At the SevenNet-l3i5 (machine-learned potential) level, tetragonal scandium gold zirconium oxide ScAuZr₂O₆ (I4̄2m) shows a lowest zone-centre optic mode frequency (negative when imaginary) of -223.9 cm-1.
According to DFT (PBE), rhombohedral ordered Mg₀.₅Cd₀.₅SnO₃ (R3) (at p = 4 GPa) has a lowest zone-centre optic mode frequency (negative when imaginary) of 115.8 cm-1, an average ε∞ of 4.348 and a n∞ (orientational average) of 2.085.
At the GFN1-xTB (tight binding) level, beta-GaN (+2.4% (110) biaxial strain, out-of-plane dimension fixed) shows a lowest zone-centre optic mode frequency (negative when imaginary) of 374.3 cm-1.
According to DFT (r2SCAN), cassiterite (SnO₂) (+1.5% (110) biaxial strain, out-of-plane dimension fixed) has a lowest zone-centre optic mode frequency (negative when imaginary) of 137.8 cm-1.
At the DFT (PBEsol) level, WNbSi2 (Immm) shows a lowest zone-centre optic mode frequency (negative when imaginary) of -127.9 cm-1.
At the MACE-MPA-0 (machine-learned potential) level, Ti3AuC (Pm-3m) shows a lowest zone-centre optic mode frequency (negative when imaginary) of 84.03 cm-1.
At the DFT (PBEsol) level, rock-salt PbSe (Fm3̄m) (+2% (111) biaxial strain, out-of-plane dimension fixed) shows a lowest zone-centre optic mode frequency (negative when imaginary) of 29.91 cm-1.
At the MACE-MPA-0+D3(BJ) (machine-learned potential) level, trigonal ordered HfS₀.₅Se₁.₅ (P3m1) (under biaxial strain of +2% in the (0001) plane) shows a lowest zone-centre optic mode frequency (negative when imaginary) of 21.74 cm-1.
According to MACE-MPA-0 (machine-learned potential), trigonal In₆SbAs₅ (P3m1) has a lowest zone-centre optic mode frequency (negative when imaginary) of 23.59 cm-1.
According to MACE-MPA-0 (machine-learned potential), orthorhombic intermetallic WGa₄ (Immm) (remark: doubtful: it relaxed to a cell whose proportions differ from the given one's by over 8%) has a lowest zone-centre optic mode frequency (negative when imaginary) of -45.70 cm-1.
According to PET-MAD-S 1.6 (machine-learned potential), hexagonal CdPbPF (P6̄m2) has a lowest zone-centre optic mode frequency (negative when imaginary) of -76.32 cm-1.
At the MACE-MPA-0 (machine-learned potential) level, HfCrC2 (R-3m) shows a lowest zone-centre optic mode frequency (negative when imaginary) of 143.2 cm-1.